Computed values

Q: What does LDA give for a neutral oxygen vacancy (V$_{\mathrm{O}}$) in Zr$_{6}$C$_{3}$O$_{2}$ in C2/m (33-atom cell, from the pure elements) (remark: doubtful: it includes the strain energy of another functional's geometry)?
A: The formation energy is 6.10 eV.